First-principles data

Q: What does SOGGA give for the (110) surface plane of Mg8 Ni1 Pt2 (C2/m, No. 12) (slab thickness = 4.3 Å)?
A: The density of states within about 0.2 eV of the Fermi level is 0.537 states/eV per atom.